the reaction (CH3)2NNH2* + O* → CH3N(CH2)NH2* + OH* on Ru(0001) / rev-vdW-DF2 / C-H distance in the transition state (breaking bond) 1.45 Å / H-O distance in the transition state (forming bond) 1.25 Å / magnitude of the transition state's imaginary frequency (rigid slab) 1390 cm-1 / net Bader charge on the adsorbate in the transition state -0.70 e / zero-point correction to the forward barrier -0.16 eV